[DFT (r2SCAN)] CdTe, In-on-Cd substitution adjacent to a Te vacancy defect, charge +1 (remark: such values missed their lab check, which had only other elements): initial-state Te 3d binding-energy shift from the perfect crystal (mean over 3 atoms 3.8 Å from the defect's centre) = 0.07 eV, initial-state Cd 3d binding-energy shift from the perfect crystal (mean over 3 atoms 3.9 Å from the defect's centre) = 0.63 eV, initial-state Te 3d binding-energy shift from the perfect crystal (mean over 6 atoms 4.8 Å from the defect's centre) = 0.35 eV, initial-state Te 3d binding-energy shift from the perfect crystal (mean over 3 atoms 5.5 Å from the defect's centre) = 0.40 eV